First-principles data

According to DFT-PBEsol, BaGe2F6 [Immm] has a calculated smallest direct gap of 3.913 eV. At the MACE-MPA-0 (machine-learned potential) level, ordered AuInTe0.5Se1.5 [C2] (remark: without LO-TO splitting) shows a highest zone-center phonon of 186 cm⁻¹. At the DFT-HSE06 level, hexagonal LiIO3 (at a pressure of 2.5 GPa) shows a calculated smallest direct gap of 4.991 eV. According to DD-RSH-CAM, Mg3V2O8 [Cmce] (biaxial ε_∥ = -0.5%, (001) plane) has a calculated band gap of 7.0 eV. Measurements on unstrained Mg3V2O8 (Cmce) find an optical gap of 3.85 eV (fundamental absorption boundary, optical absorption). According to PET-OMat-S (machine-learned potential), ZrIrCoAl [F-43m] has a volume of 15 Å³ per atom. At the PBEsol+DMFT level, VMo2S3Se3 [P3m1] shows a calculated band gap of 0.0 eV. At the DFT-PBEsol level, Au4ZrS4 [I-42m] (remark: without LO-TO splitting) shows a highest zone-center phonon of 343 cm⁻¹. According to DFT-PBEsol, ScTa3Zr2 [P-62m] (remark: without LO-TO splitting) has a highest zone-center phonon of 239 cm⁻¹. According to PBEsol+D3(BJ), SnC [Imm2] has a density of states within about 0.2 eV of the Fermi level of 0.229 states/eV per atom. According to DFT-PBEsol, SrAl2Si2O8 [P-3] has a lowest optical phonon at the zone centre (negative if imaginary) of 104.2 cm⁻¹. According to DFT-PBEsol, TlHBr2 [I4/mcm] has an electron effective mass of 0.27 electron masses. According to rVV10, GeSe [Pmmn] has a density of 5.171 g/cm³, a mean distance to the nearest neighbour of 2.691 Å, a lattice constant a of 4.018 Å, a lattice constant b of 5.780 Å, a lattice constant c of 4.193 Å and a mean distance from the Se site to its 3 nearest neighbours of 2.759 Å. Experimentally, GeSe (orthorhombic, Pnma) has a density of 5.6 g/cm³ (298 K). According to optB88-vdW, HfPtPdCu [I-4m2] (biaxial ε_∥ = +2.4%, (001) plane) has a calculated band gap of 0.0 eV. At the RPA@r²SCAN level, NaSrP [F-43m] shows a formation energy of -1.0 eV per atom. At the DFT-PBEsol level, RuIn2 [Fddd] shows a calculated band gap of 0.0 eV. At the DFT-r2SCAN level, MgY3C [Pm-3m] (uniaxially strained by +1% along [110]) (remark: without LO-TO splitting) shows a highest zone-center phonon of 275 cm⁻¹.